Simulation summary

[HSE06] Cu2Zn3 [R-3m]: density of states within about 0.2 eV of the Fermi level = 0.179 states/eV per atom
[LDA] MgHgBeS3 [Imm2]: mean electronic relative permittivity = 6.172, long-wavelength refractive index (mean over directions) = 2.484
[HSE06] FeRhCoSi [F-43m], +2% uniaxial strain along [001]: density of states within about 0.2 eV of the Fermi level = 0.127 states/eV per atom, spin polarisation near the Fermi level = 91.36 %, largest spin moment on one atom = 3.554 μB, energy relative to the unstrained cell = 2.407 meV/atom, uniaxial stress, positive in tension = 3.446 GPa
[HSE06] Ga2Al3Bi5 [I-4m2], on the lattice of Ga2Al3Sb5: calculated smallest direct gap = 0.239 eV
[optB88-vdW] ordered In0.2Ga0.2Al0.6P [Imm2], under biaxial strain of +1% in the (001) plane: calculated band gap = 1.63 eV
[TPSS] Al3NPAs [P3m1]: volume = 17.8 Å³ per atom
[PET-OMAD-S (machine-learned potential)] MgZn4S4Se [R3m]: formation energy = -0.88 eV per atom
[LDA] MoRu2 [P6_3/mmc]: density of states within about 0.2 eV of the Fermi level = 0.912 states/eV per atom